Formula, Symmetry, System, Method, Remark, Result
stannite-type CuZn2GaS4, -, Li on the Zn site, r2SCAN with HSE06 band edges, -, acceptor ionization energy (0/−) 0.11 eV; E_CBM - E(0/−) 2.52 eV
Lu3ScO6, R-3, "O vacancy, site (0.03, 0.21, 0.4), multiplicity 18, Wyckoff letter f", r2SCAN with HSE06 band edges, -, E(2+/+) - E_VBM 2.92 eV; E_CBM - E(2+/+) 3.03 eV; E(+/0) - E_VBM 3.96 eV; donor ionization energy (+/0) 1.99 eV; acceptor ionization energy (0/−) 5.61 eV; E_CBM - E(0/−) 0.34 eV
RbNa2TmF6, R3, "F vacancy, Wyckoff 9b, (x, y, z) = (0.01, 0.34, 0.13)", r2SCAN with HSE06 band edges, 4f levels left out, E(+/0) - E_VBM 7.06 eV; donor ionization energy (+/0) 1.46 eV; acceptor ionization energy (0/−) 8.03 eV; E_CBM - E(0/−) 0.50 eV
Bi2O2(TeO3), Aem2, "Fe on Te's site, in the growth that favours it most", r2SCAN+rVV10 with HSE06 band edges, -, defect formation energy with EF halfway between the VBM and CBM 2.32 eV
YV2Al20, Fd-3m, "(100) facet, terminated by 2 Al over 4 Al (out of YAl4) and 2 Al", r²SCAN, -, work function Φ 4.56 eV
monoclinic HfO2, P21/c, Ti on Hf's site next to Y on Hf's site, r²SCAN, -, "E_bind ((Ti_Hf–Y_Hf) (q = -1) from Ti_Hf (q = 0) + Y_Hf (q = -1), > 0 is attractive) 0.16 eV; E_bind ((Ti_Hf–Y_Hf) (q = -2) from Ti_Hf (q = -1) + Y_Hf (q = -1), > 0 is attractive) -0.13 eV; E_bind ((Ti_Hf–Y_Hf) (q = -3) from Ti_Hf (q = -2) + Y_Hf (q = -1), > 0 is attractive) -0.35 eV"
SrBi6O4(PO4)4, P-1, "(001) facet, terminated by Bi over O, from the bulk band edges", r²SCAN, -, ionization potential 6.06 eV
Lu3B5O12, Pmna, Lu interstitial, r2SCAN with HSE06 band edges, -, E(3+/2+) - E_VBM 4.69 eV; E_CBM - E(3+/2+) 2.48 eV; E(2+/+) - E_VBM 5.34 eV; E_CBM - E(2+/+) 1.83 eV; E(+/0) - E_VBM 5.79 eV; donor ionization energy (+/0) 1.38 eV
LaRh2Si2, I4/mmm, "neutral La vacancy, La-rich limit", r²SCAN, -, defect formation energy (no ionic relaxation) 4.13 eV; variation of the total magnetic moment 0.0 μB
fluorite-type CaF2, Fm-3m, "migration of the Cr interstitial, triply positive, unpaired electrons: 3", HSE06, -, Em (3D) 2.06 eV
UCu2Si2, I4/mmm, "(101) surface, ending in Cu over Si", r²SCAN, -, work function Φ 4.68 eV
K4GeSe4, P-43n, "interstitial Se, in the growth that favours it most", r2SCAN+rVV10 with HSE06 band edges, -, defect formation energy with EF halfway between the VBM and CBM 1.09 eV
CaSeO4, I41/a, interstitial O, r2SCAN with HSE06 band edges, -, emission FWHM at 300 K for hole capture in charge state -2 0.71 eV
C15H18N2O2S, P-1, "O vacancy, Wyckoff position 2i (0.37, 0.4, 0.71), chemical potentials set by the decomposition products", r2SCAN+rVV10 with HSE06 band edges, -, defect formation energy with EF halfway between the VBM and CBM 0.09 eV
Te0.973O0.027, P3121, statistically disordered mixed crystal, r2SCAN+rVV10, -, mixing energy -17.2 meV per atom; interaction parameter of mixing Ω_mix -0.661 eV per shared site; density 6.14 g cm⁻³; volume expansion relative to Vegard's rule 0.7 %
Ag2ZnZr2F14, C2/m, "(100) surface, ending in F (out of AgF3) over AgF2 (out of AgF3) and Zr", r²SCAN, -, outward relaxation of surface F atoms relative to the slab center 0.02 Å
monoclinic Ga2O3, -, Cl on the O site complexed with Li on the Ga site, PBE0, the host may rearrange around Cl_O–Li_Ga(+2), "E_bind ((Cl_O–Li_Ga) (q = +2) from Cl_O (q = +1) + Li_Ga (q = +1), > 0 is attractive) 0.83 eV"
Mg3HgSe4, Pmn21, "(100) surface, ending in MgHgSe2 over Mg2Se2, from the bulk band edges", r2SCAN+rVV10, -, CBM depth below vacuum 4.29 eV
CuTa2O6, P42/mnm, "(110) facet, terminated by 3 O over Cu2Ta4O6", r²SCAN, -, on-site magnetic moment μ of the outermost Cu atoms 0.74 μB
Sr3P4, Fdd2, "(130) facet, terminated by P over 3 P, from the bulk band edges", HSE06, -, ionization potential 4.07 eV
antiperovskite Mn3PdN, Pm-3m, "Mn and Pd on each other's sites, charge: 0", r²SCAN, -, antisite pair formation energy (nearby sites) 1.85 eV
BaGdFe2O5, Pmma, "(201) facet, terminated by half a plane of Ba over 2 O", r2SCAN+U, -, on-site magnetic moment μ of the outermost Gd atoms 6.87 μB
ZnInGaO4, R3m, Co on In's site, r2SCAN with HSE06 band edges, -, E(+/0) - E_VBM 1.16 eV; donor ionization energy (+/0) 1.85 eV; acceptor ionization energy (0/−) 2.60 eV; E_CBM - E(0/−) 0.41 eV
β-Li3TaO4, -, antisite Li on the Ta sublattice, r2SCAN with HSE06 band edges, -, no. of unpaired e⁻ (charge +3) 1; no. of unpaired e⁻ (charge +2) 0.00; no. of unpaired e⁻ (charge +1) 1; no. of unpaired e⁻ (charge 0) 0.00; no. of unpaired e⁻ (charge -1) 1; no. of unpaired e⁻ (charge -2) 0.00
Ba3Ga2N4, Pnna, "(001) facet, terminated by 3 Ba over 2 N, from the bulk band edges", r²SCAN, -, ionization potential 2.06 eV
CdZnSe2, R3m, Se interstitial, r2SCAN+rVV10 with HSE06 band edges, -, "zero-phonon line energy E_ZPL for capture of an electron by the defect with charge +1 1.50 eV; lattice reorganization energy λ (e⁻ capture, initial q = +1) 0.27 eV; luminescence peak if a centre of charge +1 captures an electron radiatively 1.23 eV; 300 K emission peak width (FWHM) for capture of a CBM electron by the +1 charge state 0.29 eV"
LaAgOTe, P4/nmm, antisite Te on the O sublattice, r2SCAN with HSE06 band edges, further charges may be stable, zero-phonon line (ZPL) for hole capture at q = -2 1.93 eV; reorganization energy for hole capture by the q = -2 defect 0.41 eV; avg. phonon energy (h⁺ capture at q = -2) 16 meV; lower limit of the Huang-Rhys parameter for hole capture at q = -2 25.9; classical activation energy for non-radiative capture of a hole by the defect with charge -2 1.41 eV; vertical emission energy for radiative hole capture by the -2 state 1.52 eV
β-ZnB4O7, -, "(110) facet, terminated by BO over 3 O", r²SCAN, -, outward relaxation of surface O atoms relative to the slab center -0.04 Å; outward relaxation of surface B atoms relative to the slab center -0.33 Å
Ti5CuSb3, P63/mcm, "neutral Cu vacancy, Cu-rich limit", r²SCAN, -, formation energy E_f 0.75 eV
BaCuSi2P3, P21/m, "S on the P site, 4f site at (0.38, 0.55, 0.25)", r2SCAN with HSE06 band edges, further charges may be stable, E(+/−) - E_VBM 0.98 eV; E_CBM - E(+/−) 0.15 eV
cubic Laves phase TiCr2, -, "(100) facet, terminated by Ti over 2 Cr", r²SCAN, -, work function Φ 3.70 eV
MgCd4S5, I-4, Cd vacancy, r2SCAN+rVV10 with HSE06 band edges, further charges may be stable, 300 K emission peak width (FWHM) for capture of a CBM electron by the -1 charge state 0.42 eV